Relaxed structures from a DFT study of In on Al's site near the interface of amorphous Al2O3 on amorphous In3GaZn2O8

They can include metastable forms and reference structures, such as a clean host or a free molecule. Learned potentials proposed many of the starting structures, and made any amorphous part.

A periodic cell (Al51Ga10In31O158Zn20, charge -1, net moment 1 μB), relaxed in HSE06:
270
Lattice="11 0 0 0 11 0 0 0 26.1985" pbc="T T T"
O 7.556 9.457 0.243
O 0.348 10.164 0.205
In 8.165 3.483 0.386
O 5.526 7.233 0.593
In 2.619 3.726 0.68
Zn 6.92 0.201 0.801
Zn 3.548 0.344 0.757
O 9.551 5.035 0.779
Ga 5.768 5.37 1.032
O 5.993 3.126 1.074
In 3.454 7.482 1.085
In 9.402 9.114 1.122
O 1.327 7.863 1.174
O 3.938 5.209 1.438
In 0.279 6.075 1.563
O 9.125 2.285 1.726
Zn 0.014 2.444 1.68
O 3.291 9.698 1.748
O 3.312 2.023 1.926
Zn 1.343 9.783 1.977
O 1.085 3.964 2.328
O 5.882 0.121 2.431
O 9.548 7.421 2.38
O 0.865 0.795 2.627
O 6.703 5.665 2.644
Zn 8.618 5.656 2.556
O 8.884 10.493 2.607
In 5.381 2.122 2.764
O 3.934 7.261 3.137
Zn 4.104 5.156 3.422
Ga 2.367 1.535 3.501
Ga 10.333 0.073 3.578
Zn 8.865 2.72 3.571
In 4.3 9.446 3.569
O 0.636 6.514 3.671
O 0.252 9.428 3.668
O 7.165 1.949 3.969
O 9.485 4.515 3.971
Ga 10.232 7.727 4.141
O 6.184 8.905 4.144
O 4.779 3.517 4.159
In 7.269 10.694 4.173
O 3.558 0.344 4.291
In 0.684 4.405 4.351
Zn 2.389 7.104 4.36
In 6.495 6.88 4.531
O 10.046 1.511 4.631
O 1.809 2.567 4.925
O 2.693 5.257 4.86
O 8.584 7.162 5.008
O 2.992 8.715 5.25
Zn 1.221 9.475 5.409
In 6.316 2.887 5.625
O 6.884 5.001 5.647
O 8.866 10.186 5.588
O 10.872 8.096 5.926
O 6.359 0.468 6.008
In 8.976 5.001 6.035
Zn 4.34 0.495 6.058
O 5.219 6.957 6.241
In 3.134 3.897 6.271
O 0.109 4.85 6.298
In 9.162 1.061 6.5
Zn 1.197 1.577 6.562
O 4.527 2.386 6.614
O 8.124 2.96 6.753
In 8.904 8.419 6.852
O 1.195 10.646 6.895
Zn 0.383 6.567 7.096
In 3.937 8.244 7.142
Zn 5.891 5.495 7.298
O 10.621 2.018 7.515
O 9.358 6.417 7.645
O 4.33 10.287 7.633
O 2.138 2.827 7.79
O 1.81 7.744 7.89
O 7.205 8.754 8
In 6.455 10.758 8.025
O 4.194 4.717 8.071
Ga 0.95 9.449 8.239
O 8.372 0.571 8.414
In 4.022 2.521 8.713
O 10.198 9.133 8.812
O 5.966 1.713 8.941
In 7.787 2.783 8.856
O 6.832 4.827 8.914
In 0.365 3.001 9.129
Zn 8.644 5.596 9.25
O 4.404 8.008 9.245
O 9.44 3.842 9.741
Zn 2.269 7.491 9.835
In 6.572 8.145 9.898
O 1.838 9.638 9.857
In 3.966 10.093 9.864
O 3.281 1.061 10.008
In 4.821 5.222 10.037
In 9.26 0.083 10.211
O 6.076 10.176 10.217
O 10.869 1.313 10.382
O 1.777 3.762 10.426
O 8.507 7.183 10.436
Ga 10.15 8.052 10.363
Zn 1.523 0.43 10.678
O 4.601 3.272 10.718
O 0.523 6.912 10.677
Zn 5.958 1.669 10.942
O 7.965 1.688 10.911
O 3.199 6.301 11.068
O 6.008 6.493 11.168
O 9.838 9.508 11.548
Ga 2.968 2.794 11.565
In 9.226 2.971 11.889
In 1.397 5.319 11.881
O 3.714 9.524 12.021
Zn 7.849 6.391 12.172
O 2.094 1.335 12.326
In 4.473 7.474 12.291
O 10.818 4.016 12.502
O 5.33 1.223 12.699
O 7.972 4.54 12.688
O 6.213 8.551 12.727
Zn 5.513 10.336 12.757
O 2.874 4.105 12.861
O 10.02 1.421 13.341
Ga 9.901 8.954 13.32
O 8.673 7.571 13.542
Ga 0.844 1.45 13.623
In 2.443 9.432 13.649
O 0.6 8.371 13.768
O 3.393 7.518 14.006
O 0.886 5.656 14.073
Ga 5.891 2.004 14.231
Al 10.952 4.207 14.231
O 5.654 3.853 14.277
Al 7.473 4.182 14.33
Zn 3.826 4.455 14.385
O 7.69 2.398 14.51
In 7.107 8.534 14.595
O 1.326 10.937 14.559
O 6.344 10.48 14.684
O 0.931 2.864 14.791
O 9.394 9.928 14.837
Al 0.724 7.089 14.982
In 9.152 1.081 15.236
O 9.474 4.445 15.203
O 7.268 5.653 15.407
O 3.055 9.377 15.72
Al 3.621 7.628 15.844
O 4.025 5.762 15.903
O 10.185 7.251 15.894
O 5.607 7.665 15.937
O 5.234 1.564 15.958
Al 8.943 5.979 16.009
O 1.908 6.898 16.237
Al 6.144 0.064 16.309
O 2.991 3.528 16.306
Al 9.741 8.96 16.314
Al 1.806 10.514 16.252
Al 5.734 5.844 16.406
Al 1.217 2.641 16.564
O 8.056 8.452 16.626
O 10.378 2.059 16.734
Al 2.353 5.199 16.69
O 7.825 0.399 16.803
O 2.048 1.124 16.871
O 0.267 9.72 16.928
Al 4.513 2.863 16.968
O 0.629 4.347 17.036
Al 9.757 3.63 17.326
O 5.694 4.181 17.25
O 5.482 9.841 17.388
Al 6.505 8.265 17.483
O 8.867 5.209 17.608
O 8.019 2.915 17.793
O 3.838 7.754 17.851
O 6.577 6.41 17.97
Al 7.232 4.469 18.12
O 2.566 10.25 18.214
Al 7.89 1.265 18.335
Al 4.063 9.406 18.323
O 2.517 5.326 18.44
O 4.156 2.024 18.454
Al 2.497 1.125 18.702
O 1.399 2.599 18.731
Al 0.809 9.637 18.663
Al 2.674 6.985 18.929
O 6.436 0.645 19.15
Al 1.073 4.401 19.067
O 1.286 8.014 19.147
O 10.174 3.536 19.16
O 6.776 8.554 19.234
O 10.126 9.135 19.27
O 9.299 0.927 19.352
O 0.765 0.25 19.512
Al 10.853 1.892 19.481
O 0.017 5.782 19.494
Al 7.164 6.829 19.689
O 7.437 4.757 19.875
Al 9.386 5.079 19.917
Al 10.62 7.477 19.904
Al 5.016 1.559 19.954
O 8.878 6.846 19.995
O 4.488 9.385 20.114
Al 6.336 10.012 20.266
Al 9.448 10.404 20.25
O 3.282 0.898 20.402
O 3.412 6.815 20.518
O 1.844 4.324 20.843
O 5.89 6.421 20.873
O 5.825 2.851 20.961
O 7.931 10.25 21.032
O 0.426 1.962 21.216
O 5.498 0.369 21.349
Al 6.046 4.662 21.309
Al 4.79 7.805 21.274
Al 0.935 0.249 21.418
O 2.017 9.839 21.507
Al 3.732 10.483 21.464
O 9.682 4.725 21.648
Al 2.901 5.532 21.604
O 0.077 7.491 21.618
O 10.382 10.484 21.71
O 6.147 8.819 21.923
Al 1.345 3.147 22.065
O 4.311 4.613 22.202
Al 6.411 1.653 22.268
Al 1.642 8.204 22.378
O 8.098 2.178 22.547
Al 0.067 5.809 22.481
O 3.602 8.325 22.562
Al 7.527 9.61 22.622
O 1.861 6.382 22.735
Al 8.644 3.905 22.804
O 7.095 4.817 22.816
O 2.729 2.464 22.994
O 0.609 4.171 23.217
O 3.914 10.942 23.266
O 0.979 0.472 23.372
O 8.969 9.003 23.444
Al 10.461 10.113 23.419
O 6.95 0.086 23.526
Al 4.115 3.43 23.513
O 5.547 2.382 23.67
Al 2.594 0.907 23.849
O 9.992 6.055 23.886
O 0.715 8.874 23.853
O 4.989 6.446 24.076
Al 8.472 1.521 24.218
Al 6.55 5.79 24.226
Al 4.093 7.899 24.192
Al 5.343 10.779 24.304
Al 9.255 7.52 24.415
O 9.815 0.412 24.55
O 9.079 3.333 24.465
O 7.546 7.181 24.762
O 5.349 9.09 24.763
In 10.84 4.36 25.126
O 4.014 3.379 25.292
O 2.78 8.089 25.335
Al 0.479 0.729 25.411
O 2.303 0.702 25.525
O 7.395 1.723 25.625
Al 5.61 2.467 25.583
Al 0.987 8.508 25.633
O 6.661 4.757 25.652
O 5.116 0.7 25.799
O 10.225 7.91 25.813
Al 6.517 8.235 25.781
O 0.427 2.422 25.97
O 1.384 5.252 26.142

A periodic cell (Al103Ga20In61O316Zn40), relaxed in HSE06:
540
Lattice="11 11 0 -11 11 0 0 0 26.1985" pbc="T T T"
O 0.356 10.13 0.217
O 0.321 21.091 0.204
O 7.535 9.432 0.255
O -3.441 9.483 0.252
In -2.845 3.474 0.375
In -2.739 14.509 0.412
O 5.532 7.154 0.615
O -5.463 7.265 0.616
In 2.592 14.762 0.648
In 2.612 3.708 0.688
O -1.466 5.024 0.803
Zn -4.096 11.226 0.79
Zn 6.927 11.187 0.81
Zn -7.401 11.346 0.764
Zn 3.549 11.329 0.766
Ga -5.243 5.394 1.019
O -1.732 16.155 1.029
In 3.459 7.433 1.09
In -1.605 9.108 1.121
O 5.971 14.132 1.062
Ga -5.239 16.283 1.07
In 3.466 18.504 1.092
O 1.319 18.741 1.135
In -1.607 20.097 1.082
O 1.332 7.83 1.188
O -4.973 14.181 1.159
O 3.899 16.239 1.389
In 0.113 17.034 1.406
O 3.916 5.183 1.471
In 0.263 6.057 1.565
Zn 0.077 13.416 1.631
O -1.886 2.277 1.72
Zn 0.002 2.433 1.657
O -1.794 13.245 1.726
O -7.727 9.684 1.755
O 3.293 9.684 1.752
Zn -9.67 9.753 1.949
O -7.675 13.015 1.945
O 3.303 13.035 1.911
Zn 1.352 9.745 1.975
O 1.068 3.941 2.335
O 1.082 14.977 2.271
O -1.469 7.416 2.385
O -5.126 11.124 2.444
O 5.875 11.113 2.439
O -1.513 18.486 2.401
Zn -2.404 5.648 2.551
O -2.119 10.476 2.622
O 8.872 10.496 2.588
O -10.138 11.79 2.602
O 0.882 11.792 2.606
O -4.326 5.666 2.651
In 5.376 13.121 2.746
Zn -2.501 16.721 2.73
In -5.622 13.122 2.793
O -4.435 16.668 2.768
O -7.058 7.247 3.141
O 3.924 7.268 3.15
Zn 4.149 5.161 3.445
Zn 4.085 16.153 3.397
Ga -0.652 11.081 3.541
Ga 10.331 11.073 3.537
Ga -8.646 12.523 3.492
Ga 2.375 12.544 3.489
Zn -2.136 2.716 3.561
In -6.712 9.439 3.577
In 4.288 9.443 3.569
Zn -2.108 13.699 3.556
O 0.596 17.499 3.603
O 0.264 20.433 3.648
O 0.622 6.503 3.675
O 0.251 9.427 3.66
O -1.529 4.509 3.972
O -3.818 12.948 3.972
O 7.158 12.953 3.954
O -1.537 15.485 4.032
Ga -0.782 7.721 4.135
O 4.768 14.52 4.133
Ga -0.773 18.73 4.113
O -4.83 8.906 4.157
O 6.154 8.927 4.213
In -3.728 10.688 4.172
In 7.269 10.697 4.164
O -6.241 14.495 4.213
Zn 2.376 7.094 4.35
O -7.466 11.326 4.301
O 3.55 11.348 4.291
In 0.665 15.432 4.307
Zn 2.34 18.098 4.293
In 0.683 4.398 4.351
In -4.52 6.878 4.523
O -0.964 1.492 4.617
In 6.458 6.9 4.592
O -0.946 12.478 4.64
O 2.679 16.261 4.837
O 1.802 2.554 4.918
O 2.696 5.252 4.865
O 1.789 13.582 4.896
O -2.433 7.155 5.006
O -2.433 18.14 5.001
O -8.033 8.686 5.228
O 2.971 8.711 5.248
Zn 1.202 9.475 5.402
Zn 1.212 20.477 5.392
O -4.127 4.998 5.64
O -2.166 10.171 5.614
O 8.847 10.177 5.591
In -4.67 13.874 5.637
In 6.308 13.891 5.606
O -4.116 15.992 5.694
O -0.146 8.095 5.916
O -0.141 19.092 5.898
In -2.034 5 6.025
O -4.645 11.47 6.003
Zn 4.345 11.509 6.048
O 6.365 11.494 6.004
Zn -6.664 11.49 6.055
In -2.016 15.969 6.067
In 3.155 3.861 6.237
O -5.792 6.947 6.228
O 0.096 4.851 6.29
O 5.181 6.931 6.27
In 3.099 14.901 6.255
O 0.137 15.853 6.287
In -1.832 12.04 6.508
In 9.158 12.056 6.489
Zn 1.171 12.591 6.532
Zn 1.187 1.575 6.555
O -6.459 13.367 6.634
O 4.517 13.407 6.594
O -2.884 2.958 6.74
In -2.108 8.406 6.849
O -2.875 13.938 6.77
In -2.098 19.404 6.835
O -9.812 10.643 6.88
O 1.165 10.656 6.881
Zn 0.377 6.568 7.08
In -7.078 8.234 7.114
In 3.915 8.255 7.129
Zn 0.389 17.57 7.07
Zn -5.125 5.484 7.286
Zn -5.123 16.467 7.32
O -0.39 2.029 7.498
O -0.391 13.043 7.501
O -1.652 6.41 7.637
O -6.67 10.266 7.609
O 4.333 10.289 7.606
O -1.637 17.405 7.644
O 2.139 2.821 7.77
O 2.134 13.814 7.773
O 1.799 7.752 7.87
O 1.804 18.749 7.866
O -3.809 8.738 7.985
O 7.197 8.736 7.968
In -4.548 10.749 8.014
In 6.457 10.752 8.005
O 4.189 4.698 8.085
O 4.175 15.724 8.06
Ga 0.941 9.459 8.229
Ga 0.946 20.452 8.227
O -2.627 11.55 8.418
O 8.373 11.559 8.403
In -6.986 13.515 8.718
In 4.019 13.525 8.697
O -0.806 9.128 8.795
In 7.783 13.779 8.84
O -0.805 20.127 8.786
O -4.181 4.827 8.898
O -5.033 12.703 8.945
O 5.966 12.715 8.925
In -3.216 13.769 8.868
O -4.168 15.814 8.93
In 0.368 2.997 9.119
In 0.369 13.993 9.129
Zn -2.365 5.588 9.243
O -6.605 7.994 9.211
O 4.393 8.018 9.22
Zn -2.354 16.585 9.255
O -1.568 3.833 9.714
O -1.562 14.83 9.731
Zn 2.264 7.505 9.818
O -9.163 9.624 9.841
O 1.844 9.634 9.836
Zn 2.256 18.498 9.818
In -4.439 8.134 9.876
In 6.564 8.138 9.866
In -7.03 10.069 9.852
In 3.978 10.087 9.854
In 4.809 5.205 10.049
O -7.704 12.027 9.979
O 3.305 12.046 9.979
In 4.799 16.227 10.026
O -4.923 10.159 10.184
O 6.09 10.165 10.17
In -1.728 11.09 10.211
In 9.267 11.095 10.199
O -0.104 1.29 10.337
Ga -0.862 8.053 10.346
O -0.101 12.286 10.342
Ga -0.861 19.058 10.343
O 1.79 3.77 10.401
O -2.505 7.186 10.412
O 1.788 14.777 10.403
O -2.505 18.192 10.409
O 0.513 6.915 10.64
O 0.506 17.911 10.64
Zn -9.451 11.428 10.668
Zn 1.557 11.432 10.668
O -6.408 14.257 10.721
O 4.594 14.275 10.698
Zn -5.05 12.635 10.939
O -3.03 12.677 10.904
Zn 5.95 12.662 10.928
O 7.965 12.683 10.888
O 3.195 6.315 11.048
O -5.011 6.506 11.138
O 5.994 6.509 11.135
O 3.188 17.318 11.051
O -1.178 9.511 11.525
O -1.176 20.518 11.521
Ga -8.041 13.823 11.579
Ga 2.969 13.828 11.569
In -1.804 2.977 11.888
In 1.391 5.337 11.855
In -1.8 13.977 11.902
In 1.39 16.336 11.861
O -7.289 9.526 12.015
O 3.715 9.533 12.012
Zn -3.161 6.41 12.16
Zn -3.157 17.414 12.158
In -6.537 7.474 12.296
In 4.469 7.482 12.284
O -8.905 12.353 12.31
O 2.103 12.36 12.306
O -0.172 3.996 12.438
O -0.173 15.001 12.456
O -3.068 4.547 12.623
O -3.057 15.554 12.636
O -4.798 8.54 12.731
O 6.208 8.551 12.721
O -5.661 12.217 12.7
O 5.344 12.227 12.69
Zn -5.503 10.328 12.805
Zn 5.504 10.339 12.8
O 2.889 15.146 12.849
O 2.88 4.145 12.854
O -0.983 1.418 13.313
Ga -1.105 8.973 13.31
O -0.978 12.415 13.315
Ga -1.099 19.977 13.308
O -2.332 7.591 13.513
O -2.327 18.595 13.51
Ga 0.838 1.46 13.607
In 2.446 9.436 13.65
Ga 0.845 12.459 13.604
O 0.597 8.39 13.745
In -8.551 9.447 13.66
O 0.603 19.395 13.744
O 0.85 5.684 14.003
O 3.394 7.52 13.998
O 0.863 16.685 14.014
O 3.39 18.528 14.011
Al -0.064 4.224 14.164
Ga -5.106 13.034 14.219
Ga 5.895 13.038 14.215
Al -0.051 15.224 14.183
Al -3.492 4.213 14.302
O -5.336 14.878 14.258
O 5.668 14.88 14.26
Al -3.501 15.211 14.305
Zn 3.835 4.477 14.387
Zn 3.837 15.472 14.389
O 1.343 10.957 14.549
O -3.3 13.414 14.464
O 7.7 13.415 14.468
In -3.898 8.515 14.605
In 7.104 8.518 14.597
O -9.657 10.966 14.561
O -4.666 10.462 14.69
O 6.345 10.467 14.683
O 0.919 2.894 14.756
O -1.6 9.941 14.829
O 9.408 9.946 14.827
O 0.935 13.888 14.754
O -1.577 4.496 15.042
Al 0.713 7.095 14.953
Al 0.728 18.101 14.956
O -1.558 15.485 15.082
In -1.858 12.089 15.219
In 9.139 12.091 15.22
O -3.741 5.693 15.378
O -3.734 16.692 15.372
O -7.957 9.384 15.727
O 3.045 9.375 15.713
Al 3.617 7.627 15.847
O 4.031 5.77 15.911
O -0.826 7.257 15.869
Al -7.381 7.636 15.859
O 5.606 7.677 15.943
O -5.763 12.578 15.941
O 5.241 12.574 15.937
O 4.031 16.772 15.915
O -0.814 18.266 15.863
Al -2.05 5.963 15.967
O -5.4 7.68 15.954
Al -2.046 16.979 15.966
O 1.897 6.878 16.205
O 1.903 17.887 16.219
O 2.99 3.536 16.293
Al -1.261 8.967 16.307
Al -9.192 10.536 16.267
Al 1.806 10.523 16.253
Al -4.863 11.071 16.306
Al 6.143 11.068 16.302
O 2.999 14.532 16.293
Al -1.252 19.973 16.306
Al -5.254 5.855 16.407
Al 5.748 5.856 16.401
Al 1.201 2.653 16.522
Al 1.216 13.651 16.523
O -2.949 8.486 16.628
O 8.061 8.476 16.617
O -0.634 2.077 16.7
Al 2.352 5.199 16.7
O -0.624 13.077 16.694
Al 2.361 16.201 16.701
O -3.182 11.419 16.791
O 7.822 11.413 16.797
O 0.269 9.72 16.923
O 2.035 12.137 16.872
O -8.963 12.152 16.882
O 0.268 20.736 16.937
Al -6.476 13.879 16.961
Al 4.525 13.867 16.961
O 0.635 15.338 17.027
O 0.619 4.33 17.053
O -5.282 15.189 17.232
O 5.713 15.183 17.238
Al -1.239 3.59 17.418
O 5.484 9.847 17.39
O -5.524 9.856 17.4
Al -1.235 14.611 17.368
Al -4.492 8.283 17.494
Al 6.52 8.275 17.486
O -2.128 5.171 17.552
O -2.122 16.192 17.551
O 3.825 7.755 17.848
O -2.97 13.913 17.815
O 8.023 13.9 17.843
O -7.172 7.767 17.867
O -4.405 6.416 17.972
O -4.4 17.416 17.965
Al -3.758 4.467 18.123
Al -3.749 15.479 18.114
O -8.432 10.28 18.221
O 2.568 10.255 18.203
Al -6.94 9.421 18.344
Al 4.065 9.407 18.324
Al -3.103 12.26 18.338
O 2.514 5.325 18.447
Al 7.898 12.243 18.352
O 4.17 13.023 18.446
O -6.818 13.053 18.458
O 2.524 16.324 18.452
Al 0.813 9.63 18.659
Al 2.504 12.131 18.7
Al -8.477 12.155 18.713
Al 0.811 20.648 18.676
O 1.395 2.59 18.792
O 1.412 13.6 18.771
Al 2.684 6.981 18.945
Al 2.675 17.986 18.947
Al 1.089 4.391 19.099
Al 1.075 15.4 19.072
O -0.83 3.517 19.216
O 1.291 8.007 19.153
O -4.225 8.562 19.248
O 6.793 8.554 19.238
O -4.553 11.645 19.158
O 6.444 11.63 19.163
O -0.81 14.529 19.168
O 1.302 19.031 19.163
O -0.869 9.124 19.269
O -1.688 11.92 19.349
O -0.869 20.126 19.281
O 9.309 11.912 19.371
O 0.019 16.791 19.443
Al -0.133 1.874 19.549
O 0.017 5.763 19.519
O 0.772 11.239 19.521
Al -0.133 12.885 19.507
O -10.238 11.23 19.573
Al -3.832 6.835 19.694
Al -3.812 17.827 19.693
O -3.556 4.762 19.881
Al -0.373 7.468 19.912
O -3.52 15.777 19.868
Al -1.587 16.076 19.939
Al -0.361 18.473 19.91
Al -1.612 5.071 19.971
O -2.116 6.838 20.003
Al -5.946 12.586 19.969
Al 5.024 12.554 19.952
O -2.1 17.843 20.031
O -6.507 9.407 20.138
O 4.496 9.376 20.115
Al -1.545 10.394 20.247
Al -4.657 10.032 20.281
Al 6.347 10.006 20.274
Al 9.46 10.387 20.272
O -7.677 11.928 20.401
O 3.298 11.889 20.396
O 3.425 6.801 20.528
O 3.398 17.82 20.545
O 1.861 4.312 20.867
O -5.109 6.43 20.882
O 5.91 6.418 20.875
O 1.806 15.351 20.895
O -3.057 10.255 21.042
O -5.104 13.872 20.966
O 5.82 13.854 20.97
O 7.94 10.232 21.052
O 0.433 12.94 21.239
O 0.422 1.939 21.283
Al -6.208 7.818 21.287
Al 4.799 7.793 21.279
Al -4.891 15.669 21.33
Al 6.049 15.668 21.316
Al 0.944 11.228 21.42
O -5.462 11.411 21.379
O 5.507 11.366 21.358
O 2.031 9.832 21.519
Al -7.237 10.538 21.479
Al 3.748 10.475 21.463
Al -10.078 11.224 21.477
Al 2.926 5.519 21.624
O 0.084 7.481 21.629
O -8.947 9.864 21.566
O -1.187 15.674 21.622
Al 2.899 16.541 21.64
O 0.125 18.464 21.622
O -1.319 4.713 21.688
O -0.608 10.466 21.71
O 10.377 10.443 21.753
O -4.859 8.839 21.947
O 6.14 8.814 21.938
Al 1.363 3.137 22.091
Al 1.342 14.131 22.078
O 4.335 4.595 22.216
O 4.314 15.622 22.22
Al -4.508 12.718 22.3
Al 6.403 12.653 22.272
Al 1.653 8.192 22.382
Al 1.668 19.188 22.397
Al 0.081 5.802 22.503
Al 0.078 16.789 22.513
O -7.405 8.284 22.586
O 3.605 8.312 22.568
Al -3.472 9.629 22.635
Al 7.529 9.582 22.635
O 8.089 13.16 22.564
O 1.874 6.374 22.746
O -2.85 13.334 22.686
Al -2.366 3.884 22.828
O -3.907 4.813 22.832
O -3.846 15.877 22.836
O 1.847 17.334 22.806
O -8.27 13.441 23.028
O 2.738 13.447 22.991
Al -2.199 15.138 22.977
O 0.627 4.168 23.234
O 3.935 10.922 23.269
O -7.061 10.952 23.291
O 0.607 15.07 23.329
O -2.035 8.983 23.444
Al -0.552 10.073 23.408
O -10.031 11.447 23.449
O 0.992 11.451 23.395
O -4.002 11.126 23.539
Al -6.884 14.419 23.53
Al 4.118 14.423 23.51
O -2.055 19.927 23.472
Al -0.576 21.04 23.453
O 6.961 11.059 23.553
O -5.438 13.399 23.686
O 5.547 13.378 23.684
Al 2.619 11.886 23.849
O -1.217 16.911 23.758
O -0.996 6.043 23.91
O 0.714 8.856 23.863
Al -8.397 11.884 23.89
O 0.709 19.83 23.861
O 4.952 6.418 24.092
O -5.995 6.469 24.12
Al -4.439 5.801 24.236
Al -6.88 7.93 24.213
Al 4.078 7.879 24.199
Al 8.448 12.47 24.227
Al -4.494 16.759 24.246
Al 5.351 10.739 24.321
Al -5.617 10.848 24.32
Al -2.462 12.557 24.252
Al -1.741 7.507 24.424
Al -1.793 18.403 24.411
O -1.927 3.306 24.484
O -1.177 11.375 24.551
O 9.785 11.353 24.574
O -1.676 14.387 24.601
O -3.449 7.192 24.78
O -5.64 9.142 24.783
O 5.337 9.055 24.797
O -3.487 18.114 24.83
Al 0.058 14.863 24.968
In -0.16 4.329 25.127
O -6.987 14.385 25.316
O 3.993 14.373 25.291
O 2.789 19.08 25.343
Al 0.481 0.685 25.39
O 2.774 8.062 25.351
Al 0.508 11.636 25.36
O 2.322 11.661 25.524
Al 0.987 8.473 25.642
O -8.688 11.65 25.567
O 7.382 12.705 25.64
O -3.55 12.802 25.642
Al 5.592 13.44 25.588
Al -5.315 13.599 25.594
O -4.419 15.616 25.596
Al 0.982 19.442 25.619
O -4.326 4.782 25.671
O -0.777 7.892 25.829
Al 6.499 8.191 25.817
Al -4.477 8.258 25.784
O 5.113 11.678 25.806
O -5.822 11.77 25.829
O -0.775 18.79 25.791
O 0.429 13.349 25.865
O 0.431 2.383 25.957
O 1.025 15.949 25.973
O 1.368 5.227 26.156
